Simulation summary

L12 NiFe3; GGA-PBE; cell length a 3.593 Å; mass per unit volume 8.100 g/cc; average nearest-neighbor distance 2.541 Å; shortest interatomic distance d_min 2.541 Å
InGa3As4 (Cm), Sn substituting for As (site 1 of 8), 1 in 24; GGA-PBEsol; cell length a 7.088 Å; unit-cell parameter b 4.093 Å; c-axis length 26.87 Å; mean dopant–neighbour distance over the 4 closest atoms 2.585 Å; ΔV/V (per-atom volumes) 0.969 %
α-quartz GeO2; GGA-PBEsol; cell length a 4.988 Å; c-axis length 5.693 Å; vs experimental value: a = 4.985, c = 5.648 Å (trigonal)
PbLi2GeSe4 (I-4), substitutional Sn on the Pb site, substituted fraction x = 1/4; GGA-PBEsol; cell length a 6.013 Å; c-axis length 12.06 Å; mean dopant–neighbour distance over the 4 closest atoms 2.871 Å; ΔV/V (per-atom volumes) -0.279 %
Al2CuPt (P4/mmm), substitutional Ir on the Pt site, 25% Ir doping; GGA-PBEsol; cell length a 4.109 Å; c-axis length 3.216 Å; mean dopant–neighbour distance over the 12 closest atoms 2.688 Å; ΔV/V (per-atom volumes) -0.708 %
AlGa2In2P5 (Cm); GGA-PBEsol; cell length a 13.18 Å; unit-cell parameter b 3.966 Å; c-axis length 9.725 Å; mass per unit volume 4.135 g/cc; average nearest-neighbor distance 2.390 Å; conventional unit cell angle β 119.5 degrees
TiZr4CN4 (Immm); r²SCAN; cell length a 3.229 Å; unit-cell parameter b 4.537 Å; c-axis length 16.11 Å
AlGa2P3 (C222); GGA-PBE; cell length a 5.509 Å; unit-cell parameter b 16.50 Å; c-axis length 5.507 Å